## Zr3Te4S2 (space group P3m1)
r2SCAN+rVV10 results
heat of formation: -1.3 eV per atom

## ScRuIn2 (space group Cmcm)
DFT (r2SCAN) results
heat of formation: -0.4 eV per atom

## V6Mo5As (space group Immm)
DFT (r2SCAN) results
heat of formation: -0.2 eV per atom

## La2MnNi3As4 (space group P-4m2)
DFT (r2SCAN) results
heat of formation: -0.9 eV per atom

## LiMgHf2Rh4 (space group R-3m)
DFT (r2SCAN) results
heat of formation: -0.8 eV per atom

## CaLa4Y3S8 (space group R-3m)
DFT (r2SCAN) results
heat of formation: -2.4 eV per atom

## NbPd12Zn3 (space group P4/mmm)
DFT (r2SCAN) results
heat of formation: -0.4 eV per atom

## ZnGa2TeS3 (space group P1)
DFT (r2SCAN) results
heat of formation: -0.8 eV per atom

## G-phase Ta6Fe16Si7 (space group Fm-3m)
DFT (r2SCAN) results
heat of formation: -0.3 eV per atom

## KCaCuCl4 (space group P2_1/m)
r2SCAN+rVV10 results
heat of formation: -2.0 eV per atom

## Ta2WSeS5 (space group Cm)
r2SCAN+rVV10 results
heat of formation: -1.0 eV per atom

## FeCo2 (space group Cmcm)
DFT (r2SCAN) results
heat of formation: -0.1 eV per atom